DFT results

At the LDA level, a neutral scandium-on-aluminum antisite in orthorhombic Sc₄InAlN₆ [#25] (48-atom supercell, referenced to the pure elements) (remark: doubtful: it includes the strain energy of another functional's geometry) shows a defect formation energy of -2.1 eV.
According to r2SCAN, an orthorhombic Fe₅Co₆Al(001) slab [#71] (t_film = 11.9 Å) has a net spin moment of 2.0 μB/atom.
At the PBEsol+DMFT level, a rhombohedral CoPd(0001) slab [#166] (t_film = 8.4 Å) shows a largest screened d-shell local moment in the paramagnetic phase of 1.311 Bohr magnetons, a maximum instantaneous local moment of a d shell of 1.805 Bohr magnetons and a ratio of the quasiparticle effective mass to the band mass of 2.922.
At the r²SCAN+D3(BJ) level, tetragonal MgV₂Ga₄ [#139] shows an average DOS within approximately ±0.4 eV of the Fermi level of 0.492 states/eV per atom.
At the rVV10 level, an erbium substitutional on indium (6-fold site) in rhombohedral In₃Se₄ [#166] (1 out of 12) (remark: doubtful) shows an average DOS within approximately ±0.4 eV of the Fermi level of 0.368 states/eV per atom.
According to HSE12s, tetragonal Ba₂MgCu₃As₄ [#115] has an average DOS within approximately ±0.4 eV of the Fermi level of 0.161 states/eV per atom.
According to HSE06, trigonal PdAuIn₂ [#164] has a calculated electronic band gap of 0.0 eV.
At the SOGGA level, a hexagonal LaRhGa(112̄0) slab [#194] (t_film = 6.5 Å) (remark: doubtful: the cell's symmetry or starting geometry may have kept it from a lower structure) shows an average DOS within approximately ±0.2 eV of the Fermi level of 0.924 states/eV per atom.
According to HSE06, a lithium substitutional on iron in tetragonal AgFe₂GaTe₄ [#121] (1 out of 8) has a calculated maximum gap around the Fermi energy of 1.642 eV, a calculated E_gap (HOMO-LUMO) of 0.000 eV and a largest atomic spin magnetic moment of 3.495 Bohr magnetons.
At the HSE03 level, orthorhombic SrMn₂Ge₂ [#69] shows a calculated electronic band gap of 0.0 eV.
According to r2SCAN, Dy substituting for Lu in scheelite-type LuVO4 [I41/a] (1 in 4) has a total magnetization of the cell of 5 Bohr magnetons and a largest atomic spin magnetic moment of 4.927 Bohr magnetons.
According to MACE-MPA-0 (machine-learned potential), monoclinic La₄Pd₂Ag₅ [#10] has a lowest optical-branch frequency at the BZ center (negative for an imaginary mode) of 45.18 cm^-1.
According to BLYP, triclinic In₃GaSe₄Te₄ [#1] has a CBM effective mass of 0.20 m₀.
At the PBEsol level, an orthorhombic Ti₂ZnO(001) slab [#63] (t_film = 8.2 Å) shows an electron work function of 3.7 eV.
At the HSE03 level, the (110) surface of MnRh5In4 [P4/mmm] (6.7 Å film) shows an average DOS within approximately ±0.2 eV of the Fermi level of 0.355 states/eV per atom, a near-EF spin polarization of -3.07 % and a largest atomic spin magnetic moment of 4.335 Bohr magnetons.
According to LDA, a hafnium substitutional on yttrium in rhombohedral LaYSeS [#160] (1 out of 7) has an average DOS within approximately ±0.4 eV of the Fermi level of 0.492 states/eV per atom.